1. alpha-GaN, complex formed by substitutional cadmium on the gallium site and a gallium vacancy, net spin 2 μB at charge +2 and 1 μB at charge +1: HSE06 (remark: the same atoms are lower as another defect) mass-weighted displacement ΔQ between the charge states (+2/+1) 2.06 amu^½ Å, largest displacement of an atom between the charge states (+2/+1) 0.21 Å
2. O_i near the a-Al2O3/a-SiO2 interface, 2.0 Å into the amorphous Al2O3 from interface 1, bonded to 3 Al at charge +2, bonded to 4 Al at charge -2: HSE06 (remark: one site in one model; a metastable level; includes a wider rearrangement of the stack; the defect moves or rebonds away from this site; not converged with the cell's size; this method missed its lab check; includes rebonding) mass-weighted displacement ΔQ between the charge states (0/-1) 26.9 amu^½ Å
3. 2H-WSe2, substitutional rhenium on the tungsten site, net spin 0 μB at charge +1 and 1 μB at charge 0: DD-r²SCAN mass-weighted displacement ΔQ between the charge states (+1/0) 3.20 amu^½ Å, largest displacement of an atom between the charge states (+1/0) 0.16 Å
4. theta-Al2O3 [C2/m], N on O's site, on the O site with 3 Al neighbours at a mean 1.79 Å, net spin 0 μB at charge +1 and 1 μB at charge 0: HSE06 mass-weighted displacement ΔQ between the charge states (+1/0) 3.44 amu^½ Å, largest displacement of an atom between the charge states (+1/0) 0.53 Å
5. β-Si3N4 [P6_3/m, #176], complex formed by substitutional carbon on the silicon site and substitutional titanium on the silicon site, net spin 1 μB at charge +1 and 0 μB at charge 0, in a metastable form at charge 0: r2SCAN mass-weighted displacement ΔQ between the charge states (+1/0) 1.29 amu^½ Å, largest displacement of an atom between the charge states (+1/0) 0.16 Å
6. Ga1 In1 O4 Zn1 [P2/m, #10], complex formed by substitutional silicon on the gallium site and a gallium vacancy, with its cations ordered, net spin 1 μB at charge +1 and 0 μB at charge 0: DD-r²SCAN (remark: one charge is never the lowest (negative U)) mass-weighted displacement ΔQ between the charge states (+1/0) 3.76 amu^½ Å, largest displacement of an atom between the charge states (+1/0) 0.29 Å
7. zircon (ZrSiO4), substitutional phosphorus on the silicon site, net spin 0 μB at charge +1 and 1 μB at charge 0: HISS (remark: one charge is never the lowest (negative U)) mass-weighted displacement ΔQ between the charge states (+1/0) 1.36 amu^½ Å, largest displacement of an atom between the charge states (+1/0) 0.09 Å
8. rutile TiO2 [P4_2/mnm, #136], substitutional mercury on the titanium site, net spin 0 μB at charge 0 and 1 μB at charge -1, in a metastable form at charge -1: r2SCAN (remark: one charge is never the lowest (negative U); one charge would lose its carrier to a band; depends on the cell's size) mass-weighted displacement ΔQ between the charge states (0/-1) 1.08 amu^½ Å, largest displacement of an atom between the charge states (0/-1) 0.05 Å
9. h-BN [P63/mmc], N on B's site, net spin 1 μB at charge +1 and 0 μB at charge 0: HSE06 mass-weighted displacement ΔQ between the charge states (+1/0) 1.79 amu^½ Å, largest displacement of an atom between the charge states (+1/0) 0.41 Å
10. baddeleyite (ZrO2), zirconium self-interstitial, net spin 1 μB at charge +1 and 0 μB at charge 0: DD-r²SCAN mass-weighted displacement ΔQ between the charge states (+1/0) 1.94 amu^½ Å, largest displacement of an atom between the charge states (+1/0) 0.15 Å
11. c-Si, complex formed by substitutional gold and an oxygen interstitial, net spin 0 μB at charge +1 and 1 μB at charge 0: r2SCAN mass-weighted displacement ΔQ between the charge states (+1/0) 1.24 amu^½ Å, largest displacement of an atom between the charge states (+1/0) 0.07 Å
12. interstitial H near the interface of Al2O3 on Ge(001), 1.8 Å into the amorphous Al2O3 from interface 1, the upper (001) face of Ge against Al2O3, bonded to 1 O at charge +1, bonded to 1 O at charge -1: HSE06 (remark: one site in one model; the H stays a proton, with its electrons on the stack's own atoms; this method missed its lab check; includes rebonding) mass-weighted displacement ΔQ between the charge states (+1/-1) 17.2 amu^½ Å
13. wurtzite AlN [P63mc], Mg on Al's site next to a vacancy of Al, net spin 2 μB at charge -2 and 1 μB at charge -3: DD-r²SCAN (remark: the pair isn't bound at some charges) mass-weighted displacement ΔQ between the charge states (-2/-3) 1.24 amu^½ Å, largest displacement of an atom between the charge states (-2/-3) 0.14 Å
14. zircon-type HfSiO4, antisite silicon on the hafnium sublattice, net spin 0 μB at charge 0 and 1 μB at charge -1: HISS mass-weighted displacement ΔQ between the charge states (0/-1) 5.52 amu^½ Å, largest displacement of an atom between the charge states (0/-1) 0.49 Å
15. 4H-SiC [P6_3mc, #186], complex formed by antisite carbon on the silicon sublattice and a silicon vacancy, on the hexagonal site of Si and the quasi-cubic site of Si, net spin 2 μB at charge 0 and 3 μB at charge -1, in a metastable form at charge 0: r2SCAN (remark: may be a broken-symmetry spin state; the spin is unsure) mass-weighted displacement ΔQ between the charge states (0/-1) 0.59 amu^½ Å, largest displacement of an atom between the charge states (0/-1) 0.06 Å
16. interstitial O near the interface of SiO2 on Si0.5Ge0.5(001) strained to Si, 2.4 Å into the amorphous SiO2 from interface 1, bonded to 2 Si at charge 0, bonded to 2 Si at charge -2: HSE06 (remark: one site in one model; one charge is only metastable; includes a wider rearrangement of the stack; the defect moves or rebonds away from this site; not converged with the cell's size; its depth differs with its charge; this method missed its lab check; includes rebonding) mass-weighted displacement ΔQ between the charge states (-1/-2) 19.9 amu^½ Å